Calculated properties

crystal; symmetry; theory; result
Pt4Si; Ccce; r²SCAN; "calculated density 17.04 g cm⁻³; decomposition energy (negative if stable) 144 meV atom⁻¹; crystal binding energy relative to isolated atoms 5.82 eV atom⁻¹; N(E_F) 0.68 per eV per atom"
monoclinic Ca₂La₇Ni₃N₉; C2/m; r²SCAN; "calculated density 6.21 g cm⁻³; decomposition energy (negative if stable) 21 meV atom⁻¹; crystal binding energy relative to isolated atoms 5.45 eV atom⁻¹; N(E_F) 0.31 per eV per atom"
cubic Sc₈MnRh₇; Pm3̄m; r²SCAN; "calculated density 6.99 g cm⁻³; decomposition energy (negative if stable) 27 meV atom⁻¹; crystal binding energy relative to isolated atoms 5.52 eV atom⁻¹; N(E_F) 0.36 per eV per atom"
triclinic CaAl₂TaS₆; P1̄; r2SCAN+rVV10; "calculated density 3.35 g cm⁻³; decomposition energy (negative if stable) 66 meV atom⁻¹; crystal binding energy relative to isolated atoms 5.10 eV atom⁻¹"
Cu5Si3; P21/m; r²SCAN; "calculated density 6.33 g cm⁻³; decomposition energy (negative if stable) 46 meV atom⁻¹; crystal binding energy relative to isolated atoms 4.20 eV atom⁻¹; N(E_F) 0.24 per eV per atom"
rhombohedral FeMoF₆; R3̄; r2SCAN+U; "calculated density 4.17 g cm⁻³; decomposition energy (negative if stable) -7 meV atom⁻¹"
tetragonal InAlSe₂S; I4₁/amd; r2SCAN+rVV10; "calculated density 4.83 g cm⁻³; decomposition energy (negative if stable) 69 meV atom⁻¹; crystal binding energy relative to isolated atoms 3.83 eV atom⁻¹"
orthorhombic SrSnNbN₃; Pcca; r²SCAN; "calculated density 5.77 g cm⁻³; decomposition energy (negative if stable) 9 meV atom⁻¹; crystal binding energy relative to isolated atoms 5.19 eV atom⁻¹"
MnFe5B3; Cmcm; r²SCAN; "calculated density 7.19 g cm⁻³; decomposition energy (negative if stable) 36 meV atom⁻¹; crystal binding energy relative to isolated atoms 5.24 eV atom⁻¹; N(E_F) 0.35 per eV per atom"
MgB13H11; C2/m; r²SCAN; "calculated density 0.95 g cm⁻³; decomposition energy (negative if stable) 19 meV atom⁻¹; crystal binding energy relative to isolated atoms 4.55 eV atom⁻¹"
monoclinic RbB₂F₇; C2; r²SCAN; "calculated density 2.77 g cm⁻³; decomposition energy (negative if stable) 8 meV atom⁻¹; crystal binding energy relative to isolated atoms 5.07 eV atom⁻¹"
orthorhombic CdAl₃Sb₅; P222₁; r2SCAN+rVV10; "calculated density 4.64 g cm⁻³; decomposition energy (negative if stable) 64 meV atom⁻¹; crystal binding energy relative to isolated atoms 3.06 eV atom⁻¹"